Simulation summary

With HSE06@PBE, we obtain for Al2BN3 (P3m1, trigonal) (P = 4 GPa) a calculated minimum direct band gap of 6.100 eV.
Calculations on ordered Ga0.5Al0.5N (P3m1, trigonal) ((0001)-plane biaxial strain: -1.5%) with HSE06@PBE yield a calculated minimum direct band gap of 3.780 eV.